{"compound": "Ta4N5", "space_group": "I4/m", "system": "interstitial Y", "method": "r²SCAN", "Y Bader charge [e]": 1.70, "Y magnetic moment [μB]": 0, "Ω_rel [Å^3]": 12.5, "nearest Y–N separation [Å]": 2.27}